compound  space group  theory  result
rhombohedral Na₃NiMn₃S₈  R3̄m  r2SCAN meta-GGA  average Bader charge of Na 0.85 e; average Bader charge of Ni 0.82 e; average Bader charge of Mn 1.36 e; average Bader charge of S -0.93 e
lukechangite Na₃Ce₂(CO₃)₄F  -  r²SCAN+U  average Bader charge of Na 0.90 e; average Bader charge of Ce 2.29 e; average Bader charge of C 2.36 e; average Bader charge of O -1.33 e; average Bader charge of F -0.81 e
tetragonal Ac₃O₄At  P4/mmm  r2SCAN meta-GGA  average Bader charge of Ac 2.19 e; average Bader charge of O -1.45 e; average Bader charge of At -0.77 e
monoclinic Hf₄FeNiP₂  Pm  r2SCAN meta-GGA  average Bader charge of Hf 1.50 e; average Bader charge of Fe -1.23 e; average Bader charge of Ni -1.39 e; average Bader charge of P -1.69 e